hafnon (HfSiO4), (110) face, 4.7 Å film | PBEsol | average nearest-neighbor distance ⟨dNN⟩: 1.727 Å | geometric slab thickness excluding atomic radii: 4.225 Å | shortest interatomic contact: 1.640 Å
hydrophilite (CaCl2), (010) face, 9.6 Å film | r2SCAN | average nearest-neighbor distance ⟨dNN⟩: 2.696 Å | geometric slab thickness excluding atomic radii: 8.953 Å | shortest interatomic contact: 2.658 Å
Al4Ba, (100) thin film, about 9 Å thick, with Pb for the outermost Al | PBE | average nearest-neighbor distance ⟨dNN⟩: 2.915 Å | thickness t measured between outermost atomic centres: 8.855 Å | distance from a substituted site to the nearest host atom in the film: 2.896 Å
paratellurite (TeO2), (001) face, 7.4 Å film | PBEsol | average nearest-neighbor distance ⟨dNN⟩: 1.886 Å | geometric slab thickness excluding atomic radii: 5.770 Å | shortest interatomic contact: 1.883 Å
VHfGe (I4/mmm, #139), (001) face, 7.2 Å film | PBE | average nearest-neighbor distance ⟨dNN⟩: 2.647 Å | geometric slab thickness excluding atomic radii: 4.509 Å | shortest interatomic contact: 2.633 Å
CoCuGe2 (Pmn21), (100) surface, 3.5 Å film | PBEsol | average nearest-neighbor distance ⟨dNN⟩: 2.345 Å | geometric slab thickness excluding atomic radii: 2.539 Å | shortest interatomic contact: 2.345 Å
TiWGa6 (C2/m), (010) surface, 5.7 Å film | PBE | average nearest-neighbor distance ⟨dNN⟩: 2.674 Å | geometric slab thickness excluding atomic radii: 4.175 Å | shortest interatomic contact: 2.555 Å
AlN, two-dimensional (2D) nanosheet | LDA | average nearest-neighbor distance ⟨dNN⟩: 1.789 Å | thickness t measured between outermost atomic centres: 0.000 Å | average distance from Al to its 3 nearest neighbors: 1.789 Å
Ga2Sc2Mg (P4/mbm, #127), (100) face, 7.2 Å film | r2SCAN | average nearest-neighbor distance ⟨dNN⟩: 2.765 Å | geometric slab thickness excluding atomic radii: 5.875 Å | shortest interatomic contact: 2.689 Å
GaTlPAs (P3m1, #156), (11-20) face, 6.1 Å film | PBEsol | average nearest-neighbor distance ⟨dNN⟩: 2.444 Å | geometric slab thickness excluding atomic radii: 4.860 Å | shortest interatomic contact: 2.336 Å
HfCoNiSi2 (I-4m2), (100) surface, 7.4 Å film | PBEsol | average nearest-neighbor distance ⟨dNN⟩: 2.298 Å | geometric slab thickness excluding atomic radii: 5.943 Å | shortest interatomic contact: 2.181 Å
ordered Ga0.5Al0.5Sb0.25As0.75 (R3m, #160), (11-20) face, 8.3 Å film | PBE | average nearest-neighbor distance ⟨dNN⟩: 2.491 Å | geometric slab thickness excluding atomic radii: 7.325 Å | shortest interatomic contact: 2.446 Å
anhydrite (CaSO4) (Cmcm, #63), (001) face, 7.0 Å film | r2SCAN | average nearest-neighbor distance ⟨dNN⟩: 1.612 Å | geometric slab thickness excluding atomic radii: 5.877 Å | shortest interatomic contact: 1.456 Å
NbHf3N4 (C2/m, #12), (100) face, 10.4 Å film | PBE | average nearest-neighbor distance ⟨dNN⟩: 2.154 Å | geometric slab thickness excluding atomic radii: 9.850 Å | shortest interatomic contact: 1.988 Å
MoVN2 (P-3m1, #164), (10-10) face, 7.2 Å film | r2SCAN | average nearest-neighbor distance ⟨dNN⟩: 2.024 Å | geometric slab thickness excluding atomic radii: 6.106 Å | shortest interatomic contact: 1.960 Å
Sb2SeTe2 (R3m, #160), two-dimensional (2D) nanosheet, 2 layers | PBE+D3(BJ) | average nearest-neighbor distance ⟨dNN⟩: 2.946 Å | thickness t measured between outermost atomic centres: 17.04 Å | mean layer spacing: 9.785 Å